First-principles data

## laurionite-type BaHOI, Rb-for-Ba substitution, substituted fraction x = 1/8
r2SCAN+D3(BJ)-ATM results
substitutional energy: 4.75 eV

## Ca9Mg9Pd16Au2Si18 (Cm, monoclinic), two solute atoms near each other
DFT-r2SCAN results
shortest Au···Au pair distance d_min: 3.810 Å

## CsInVCl6 (P312, trigonal), neutral vanadium self-interstitial, 27-atom host supercell, chemical potentials taken from the elemental phases
DFT-HSE06 results
remark: not the ground state; doubtful: it includes the strain energy of another functional's geometry
defect formation enthalpy ΔHf: 1.53 eV

## BaTiF6 (R-3m), (11-20) surface, 3.7 Å film
DFT-r2SCAN results
computed Eg: 5.35 eV

## Pt2CuAl (P4/mmm, tetragonal), Cd-for-Al substitution, substituted fraction x = 1/8
DFT-PBEsol results
substitutional energy: 1.93 eV

## WMoS3Te (R3m, rhombohedral), neutral Te vacancy, 54-atom host supercell, chemical potentials taken from the elemental phases
PET-OMat-S (machine-learned potential) results
remark: doubtful: it includes the strain energy of another functional's geometry
defect formation enthalpy ΔHf: 1.01 eV

## Ge3SiC(0 1 0) slab (Cm, monoclinic), 7.3 Å thick film
MS-B86bl results
E_vac − E_CBM: 4.33 eV

## Ta5W4Al (P4/mmm, tetragonal)
HSE12s results
computed Eg: 0.00 eV

## L12 TaCo3 (Pm-3m), Be substituting for Co, 8.33% Be
vdW-DF-cx results
DOS within ~0.4 eV of EF: 0.961 states/eV per atom

## SiC2N4 (Pn-3m, cubic), Ag-for-Si substitution, substituted fraction x = 1/4
DFT-PBEsol results
mean distance between the dopant and its 4 nearest neighbours: 2.013 Å
relative change in volume per atom: -13.15 %

## PtNi2Si3 (R3m), (11-20) surface, 5.6 Å film
DFT-HSE06 results
DOS within ~0.2 eV of EF: 0.279 states/eV per atom

## Eu3B2O6 (R-3c), neutral O vacancy, 44-atom cell
DFT-HSE06 results
computed widest DOS gap near the Fermi level EF: 2.233 eV
computed occupied-unoccupied gap: 2.233 eV
total magnetic moment per cell: 84 μB
largest atomic spin magnetic moment: 6.846 μB